| formula | symmetry | functional | λ$_{dip}$ (reflectance) [nm] | dip reflectance [%] |
|---|---|---|---|---|
| Mg$_3$Ag$_{12}$In | P4/mmm, tetragonal | r²SCAN | 460 | 58 |
| Y$_6$PdAs$_2$Se$_3$ | C2/m, monoclinic | r²SCAN | 600 | 20 |